DFT results

At the r²SCAN ΔSCF on r²SCAN+rVV10 geometries level, a surface O atom (bonded to 2 Ti, and to Ga of the adsorbate; level with the adsorbate-free surface's top heavy atom) beside intact adsorbed GaMe3 on clean anatase-TiO2(101) slab (surface coverage 0.86 nm⁻²) (remark: its lab check passed, but had no case like this) shows an O 1s BE (vs. E_vac of the adsorbate-free surface, one-point calibration to experiment) of 535.71 eV, an EB(O 1s) − EB(substrate O 1s) of 0.13 eV, an O 1s BE shift from the substrate line (initial-state part only) of -0.01 eV and a final-state component of the O 1s CLS (referenced to the substrate line) of 0.14 eV. At the HSE06 ΔSCF on r²SCAN+rVV10 geometries level, a surface O atom (bonded to H and Si, and to Al of the adsorbate; donating an H bond to O; level with the adsorbate-free surface's top heavy atom) beside intact adsorbed AlMe3 on α-quartz SiO2(10-10) with 7.6 vicinal silanols per nm² (coverage 0.76 per nm²) (remark: its lab check passed, but had no case like this) shows an O 1s BE (vs. E_vac of the adsorbate-free surface, one-point calibration to experiment) of 538.87 eV and an EB(O 1s) − EB(substrate O 1s) of 0.78 eV. According to PBEsol ΔSCF on r²SCAN+rVV10 geometries, a surface O atom (bonded to H and 2 Hf; 0.2 Å below the adsorbate-free surface's top heavy atom) beside reacted NF3 (split into NO (with O from the slab, on O) and 3 × F (on Hf)) on hydroxyl-covered monoclinic HfO2(001) with a bridging OH density of 7.6 × 10¹⁴ cm⁻² (surface coverage 0.95 nm⁻²) (remark: its lab check passed, but had no case like this; other products may be lower) has an O 1s BE (vs. E_vac of the adsorbate-free surface, one-point calibration to experiment) of 537.49 eV and an EB(O 1s) − EB(substrate O 1s) of 2.08 eV. According to PBEsol ΔSCF on r²SCAN+rVV10 geometries, an O atom (bonded to C, and to Al of the surface) of intact adsorbed hexafluoroacetylacetone (enol) on amorphous Al2O3 with 7.2 F per nm² (coverage 0.90 per nm²) (remark: its lab check passed, but had no case like this; one small patch, and a learned potential made the glass; the surface is metastable, as it has a lower form) has an O 1s BE (vs. E_vac of the adsorbate-free surface, one-point calibration to experiment) of 539.29 eV and an EB(O 1s) − EB(substrate O 1s) of 1.55 eV. According to RPBE ΔSCF on r²SCAN+rVV10 geometries, an O atom (in C4H10AlO; bonded to C and Al, and to Pt of the surface) of the adsorbed product of the step AlMe2(OiPr) → AlMe(OiPr)* + Me* on adsorbate-free Pt(111) (surface coverage 0.94 nm⁻²) (remark: its lab check passed, but had no case like this; the program warned about the relaxation's electronic state; the product may have lower forms) has an O 1s binding energy (referenced to the Fermi level, calibrated to one measured line) of 530.55 eV. According to r²SCAN ΔSCF on r²SCAN+rVV10 geometries, a surface O atom (bonded to H and 3 Zn; donating an H bond to O; 1.8 Å below the adsorbate-free surface's top heavy atom) beside reacted acetylacetone (enol) (split into C5H7O2 (on Zn) and H (on O)) on hydroxylated wurtzite ZnO(10-10), with 3.0 terminal OH, 3.0 bridging OH and 3.0 H2O per nm² (coverage 0.75 per nm²) (remark: other products may be lower) has an O 1s BE (vs. E_vac of the adsorbate-free surface, one-point calibration to experiment) of 536.55 eV, an EB(O 1s) − EB(substrate O 1s) of 1.60 eV, an O 1s BE shift from the substrate line (initial-state part only) of 0.63 eV and a final-state component of the O 1s CLS (referenced to the substrate line) of 0.97 eV. According to r²SCAN ΔSCF on r²SCAN+rVV10 geometries, a surface O atom (bonded to H and 2 Zr; 0.1 Å above the adsorbate-free surface's top heavy atom) beside reacted SiMe3(OH) (split into C3H9OSi (on Zr) and H (on O)) on bare (-111) surface of monoclinic ZrO2 (surface coverage 0.75 nm⁻²) (remark: its lab check passed, but had no case like this; other products may be lower) has an O 1s BE (vs. E_vac of the adsorbate-free surface, one-point calibration to experiment) of 536.54 eV, an EB(O 1s) − EB(substrate O 1s) of 1.39 eV, an O 1s BE shift from the substrate line (initial-state part only) of 0.28 eV and a final-state component of the O 1s CLS (referenced to the substrate line) of 1.11 eV. According to HSE06 ΔSCF on r²SCAN+rVV10 geometries, an O atom (in a molecule with no bond to the surface; bonded to C; one of 6 alike) of intact adsorbed W(CO)6 on amorphous InGaZnO4 surface with OH at an areal density of 6.9 nm⁻² (surface coverage 0.86 nm⁻²) (remark: its lab check passed, but had no case like this; one small patch, and a learned potential made the glass; the surface is metastable, as it has a lower form) has an O 1s BE (vs. E_vac of the adsorbate-free surface, one-point calibration to experiment) of 538.71 eV and an EB(O 1s) − EB(substrate O 1s) of 4.18 eV. At the RPBE ΔSCF on r²SCAN+rVV10 geometries level, an O atom (bonded to 2 H, and to Cu of the surface) of intact adsorbed H2O on adsorbate-free Cu(100) (surface coverage 0.99 nm⁻²) shows an O 1s binding energy (referenced to the Fermi level, calibrated to one measured line) of 533.28 eV. At the r²SCAN ΔSCF on r²SCAN+rVV10 geometries level, a surface O atom (bonded to 3 Ru, and to In of the adsorbate; 0.1 Å above the adsorbate-free surface's top heavy atom) beside the adsorbed product of the step InMe3 → InMe2* + Me* on Ru(0001)-(2×2) with 0.25 ML of O in hcp sites (surface coverage 0.99 nm⁻²) (remark: its lab check passed, but had no case like this; the product may have lower forms) shows an O 1s binding energy (referenced to the Fermi level, calibrated to one measured line) of 530.65 eV. At the HSE06 ΔSCF on r²SCAN+rVV10 geometries level, a surface O atom (bonded to Cu, and to C and Al of the adsorbate; 1.1 Å above the adsorbate-free surface's top heavy atom) beside reacted AlMe2Cl (split into CH3AlCl (on Cu and O) and CH3O (with O from the slab, with no bond to the surface)) on clean (111) surface of Cu2O (surface coverage 0.81 nm⁻²) (remark: its lab check passed, but had no case like this; another termination may be more stable; the surface is metastable, as it has a lower form; other products may be lower) shows an O 1s BE (vs. E_vac of the adsorbate-free surface, one-point calibration to experiment) of 537.56 eV and an EB(O 1s) − EB(substrate O 1s) of 1.88 eV. According to HSE06 ΔSCF on r²SCAN+rVV10 geometries, a surface O atom (bonded to H and 2 La, and to Hf of the adsorbate; 0.2 Å above the adsorbate-free surface's top heavy atom) beside the adsorbed product of the step O-Hf(NEtMe)3* + H2O → O-Hf(NEtMe)2(OH)* + HNEtMe (earlier: Hf(NEtMe)4 binds at O-H and loses NEtMe as HNEtMe) on hydroxylated hexagonal La2O3(0001), with 10.0 OH per nm² (coverage 0.83 per nm²) (remark: its lab check passed, but had no case like this; one of several forms of this termination; the surface is metastable, as it has a lower form; the product may have lower forms; a little less sure, as it converged slowly) has an O 1s BE (vs. E_vac of the adsorbate-free surface, one-point calibration to experiment) of 535.08 eV. At the r²SCAN ΔSCF on r²SCAN+rVV10 geometries level, an O atom (bonded to H and C) of intact adsorbed HCOOH on adsorbate-free Pd(111) (surface coverage 0.95 nm⁻²) shows an O 1s binding energy (referenced to the Fermi level, calibrated to one measured line) of 533.12 eV. At the r²SCAN ΔSCF level, an O atom (bonded to 2 Al at 1.66 to 1.70 Å with an angle of 145°; 4.0 Å into the amorphous Al2O3 from the electrode's outer plane) in a stack of a-Al2O3 with Pt(111) top and bottom electrodes (remark: atoms' shifts narrowly missed their lab check; one small model of the interface; the oxide's binding energies are probably too high) shows an O 1s BE (vs. EF, calibrated to one measured line) of 529.66 eV. At the HSE06 ΔSCF on r²SCAN+rVV10 geometries level, an O atom (in C5H3F6O2; bonded to C, and to Si of the surface; accepting an H bond from O) of reacted hexafluoroacetylacetone (enol) (turned into C5H3F6O2 (with H from the slab, on Si)) on Si(110):H with a single H on every topmost Si atom (surface coverage 0.80 nm⁻²) (remark: its lab check passed, but had no case like this; other products may be lower) shows an O 1s BE (vs. E_vac of the adsorbate-free surface, one-point calibration to experiment) of 536.86 eV. At the r²SCAN ΔSCF on r²SCAN+rVV10 geometries level, a surface O atom (bonded to H and In, and to In of the adsorbate; 0.8 Å above the adsorbate-free surface's top heavy atom) beside the adsorbed product of the step O-InMe2* + H2O2 → O-InMe(OMe)* + H2O (earlier: InMe3 binds at O-H and loses Me as CH4) on hydroxylated (111)-oriented slab of bixbyite In2O3 with 3.4 bridged OH groups per nm² (surface coverage 0.56 nm⁻²) (remark: its lab check passed, but had no case like this; the product may have lower forms) shows an O 1s BE (vs. E_vac of the adsorbate-free surface, one-point calibration to experiment) of 535.94 eV, an EB(O 1s) − EB(substrate O 1s) of 2.07 eV, an O 1s BE shift from the substrate line (initial-state part only) of 0.81 eV and a final-state component of the O 1s CLS (referenced to the substrate line) of 1.26 eV.